Simulation summary

Compound & Space group & Case & Functional & Remark & Top optical phonon [cm-1] \\
\hline
cubic CaPdBi & F$\bar{4}$3m, no. 216 & - & PET-OMAD-S (machine-learned potential) & without LO-TO splitting & 188 \\
tetragonal Ta$_{4}$CoSi & I422, no. 97 & +0.8% axial strain in the [110] direction & HSE06 & without LO-TO splitting & 435 \\
tetragonal Cu$_{2}$ZnCl$_{4}$ & P$\bar{4}$2m, no. 111 & - & r2SCAN & without LO-TO splitting & 284 \\
rhombohedral Sb$_{2}$Al$_{2}$PAs$_{3}$ & R3m, no. 160 & - & SevenNet-0 (machine-learned potential) & without LO-TO splitting & 305 \\
rhombohedral RbYIn$_{2}$I$_{6}$ & R3, no. 146 & - & PBEsol & without LO-TO splitting & 155 \\
Mn4ZnSSeTe3 & Cm & - & MACE-MPA-0 (machine-learned potential) & not the ground state; without LO-TO splitting & 279 \\
Li2ClBr & P-4m2 & at 2 GPa & PBEsol & without LO-TO splitting & 411 \\
cubic BaPbNb$_{2}$O$_{6}$ & Fm$\bar{3}$m, no. 225 & 7.5 GPa & PBEsol & without LO-TO splitting & 775 \\
tetragonal CoAlGe & P4/nmm, no. 129 & - & r2SCAN & without LO-TO splitting & 370 \\
cubic rubidium magnesium chloride (RbMgCl$_{3}$) & Pm$\bar{3}$m, no. 221 & (110)-plane biaxial strain: -1% & PBEsol & without LO-TO splitting & 300 \\
monoclinic CdAlSiN$_{3}$ & P2$_{1}$, no. 4 & biaxially strained by +3% in the (100) plane, cell otherwise fixed & r2SCAN & without LO-TO splitting & 848 \\
cubic CdRhNiIn & F$\bar{4}$3m, no. 216 & - & HISS & without LO-TO splitting & 193 \\